Calculated properties

Q: What does SevenNet-0 (machine-learned potential) give for hexagonal BaTlS6I in P-6m2?
A: The formation energy is -0.5 eV/atom.

Task: estimate the PET-OMat-S (machine-learned potential) result for tetragonal YPt2Si2 in I4/mmm.
Answer: formation energy -1.0 eV/atom

Task: estimate the LAK result for trigonal ScInAlN3 in P3m1.
Answer: formation energy -1.0 eV/atom

Q: What does MACE-MPA-0 (machine-learned potential) give for Mn2PtB2 in Cmmm (remark: doubtful: it relaxed to a cell whose proportions differ from the given one's by over 8%)?
A: The formation energy is -0.4 eV/atom.